- PbSn$_{3}$Si$_{2}$ (space group Imm2, orthorhombic), under biaxial strain of +3.6% in the (100) plane: DFT (r2SCAN) longest Pb bond length in the first coordination shell 2.917 Å, out-of-plane strain normal to (100) -2.288 %
- Nb$_{2}$PbO$_{6}$ (space group C2/m, monoclinic), under biaxial strain of +1.5% in the (001) plane: hybrid DFT (HSE06) longest Pb bond length in the first coordination shell 2.559 Å, out-of-plane strain normal to (001) -1.381 %
- SnPbGe3Si3 (space group Pm), -1% biaxial strain in the (001) plane: DFT (r2SCAN) longest Pb bond length in the first coordination shell 2.816 Å, out-of-plane strain normal to (001) 0.523 %
- PbO$_{2}$ (space group C2/m, monoclinic), +2% uniaxial deformation along [010]: DFT (r2SCAN) longest Pb bond length in the first coordination shell 2.214 Å, average lateral strain -0.924 %
- PbCO$_{2}$Cl (space group C2/m, monoclinic), under biaxial strain of +2% in the (010) plane: DFT (r2SCAN) (remark: doubtful: two programs disagree under PBEsol) longest Pb bond length in the first coordination shell 2.812 Å
- Hf$_{2}$PbCaO$_{6}$ (space group Imm2, orthorhombic): DFT (r2SCAN) longest Pb bond length in the first coordination shell 2.606 Å
- SnPb$_{2}$CaTe$_{4}$ (space group P2/m, monoclinic), +2.4% uniaxial deformation along [001]: hybrid DFT (HSE06) longest Pb bond length in the first coordination shell 3.292 Å, average lateral strain -0.724 %
- PbCaSr$_{2}$Te$_{4}$ (space group P2/m, monoclinic), +1% uniaxial deformation along [001]: DFT (r2SCAN) longest Pb bond length in the first coordination shell 3.288 Å, average lateral strain -0.288 %
- Pb$_{4}$SrBaTe$_{6}$ (space group C2/m, monoclinic), -1.2% uniaxial deformation along [010]: DFT (r2SCAN) longest Pb bond length in the first coordination shell 3.361 Å, average lateral strain 0.389 %
- Co2Sn3Pb (space group Fmm2), at 4 GPa: DFT (r2SCAN) longest Pb bond length in the first coordination shell 3.414 Å, volume change -3.424 %
- PbSnMg$_{2}$S$_{2}$Se$_{2}$ (space group Cm, monoclinic), -2% uniaxial deformation along [001]: DFT (r2SCAN) longest Pb bond length in the first coordination shell 3.263 Å, average lateral strain 0.578 %
- Cd$_{2}$Pb$_{2}$S$_{3}$Te (space group Pm, monoclinic), +3% uniaxial deformation along [010]: DFT (r2SCAN) longest Pb bond length in the first coordination shell 3.110 Å, average lateral strain -0.932 %
- Pb$_{2}$SeTe (space group Pmm2, orthorhombic): hybrid DFT (HSE06) longest Pb bond length in the first coordination shell 3.462 Å
- PbBrI (space group P2$_{1}$/m, monoclinic), under biaxial strain of +1% in the (100) plane: r²SCAN+rVV10 longest Pb bond length in the first coordination shell 3.232 Å, out-of-plane strain normal to (100) -1.130 %
- PbO (space group Imm2, orthorhombic): DFT (r2SCAN) longest Pb bond length in the first coordination shell 2.655 Å